formula  space group  theory  density of states within about 0.4 eV of the Fermi level [states/eV per atom]
AgRh3Pt5  Fmm2  r2SCAN+rVV10  1.529
Ag3O  P-31m  MS0  0.195